Simulation summary

r2SCAN+rVV10 run on ZrTi2Nb4In in P4mm finished: net magnetic moment μ = 0.00 μB/atom
r2SCAN+rVV10 run on hexagonal GaTe finished: formation energy per atom = -0.41 eV/atom; vs lab value: GaTe (C2/m): formation enthalpy -78 kJ/mol, or -0.40421 eV/atom (298 K, calorimetry)
DFT-HSE06 run on Ga4SbSi3P3N12 in P-43n, cubic finished: computed VBM–CBM gap = 5.20 eV
r2SCAN+rVV10 run on Au2SbAsTe2 in P21, monoclinic finished: incompressibility = 37 GPa
DFT-r2SCAN run on Ru-Rh-Be-Al compound RuRh3Be16Al4 in P-43m, cubic finished: intrinsic resistivity at 300 K = 15.9 μΩ cm
DFT-r2SCAN run on magnesium cobalt hydride (Mg2CoH6) in P42/mnm, tetragonal finished: formation energy per atom = -0.12 eV/atom
r2SCAN+rVV10 run on Mg4TeSe3 in R3m finished: aa component of the lattice thermal conductivity tensor at 300 K (BTE with r2SCAN force constants) = 13.35 W/(m·K), κ_lat,b (300 K, BTE, r2SCAN) = 13.35 W/(m·K), κL,c(300 K) from DFT (r2SCAN) + phonon BTE = 8.43 W/(m·K), r2SCAN BTE mean free path Λ50 at 50% thermal conductivity accumulation at 300 K = 65.6 nm, mean κ_lat at 300 K with no phonon–isotope scattering (r2SCAN phonon BTE) = 12.53 W/(m·K), four-phonon scattering fraction for heat-carrying modes at 300 K from the Boltzmann transport equation with r2SCAN = 16.5 %
r2SCAN+rVV10 run on tungsten boride (W2B3) in R-3m, rhombohedral, (10-11) surface finished: electron work function = 4.39 eV